Calculated properties

C_B-doped cubic BN (F-43m) at 1.56% B-site occupancy (1.3×10^21 cm^-3), regular array of uncharged dopant atoms, r2SCAN-optimized cell of the undoped host, site point group 3m, spin-orbit effects omitted / HSE06 on r2SCAN geometries (remark: not checked against measurements) / computed band centre of the majority-spin C p impurity band in the band gap above the VBM: 3.52 eV / computed E − EV at the bottom of the majority-spin C p gap level: 3.33 eV / computed top of the majority-spin C p level in the gap above the valence band edge: 3.65 eV / occupancy f of the majority-spin gap level with C p character: 100 % / C weight of the majority-spin C p gap level: 45 %
InAlP2 (P-4m2) with C on 3.12% of the In sites (3.4×10²⁰ cm⁻³), ordered alloy, periodic array of neutral dopants, at the undoped r2SCAN lattice, site symmetry m, no spin-orbit coupling / TASK on r2SCAN geometries (remark: not checked against measurements; another form is close in energy, and other methods may prefer it) / computed band centre of the majority-spin C p impurity band in the band gap above the VBM: 0.45 eV / computed E − EV at the bottom of the majority-spin C p gap level: 0.39 eV / computed top of the majority-spin C p level in the gap above the valence band edge: 0.48 eV / occupancy f of the majority-spin gap level with C p character: 100 % / C weight of the majority-spin C p gap level: 33 %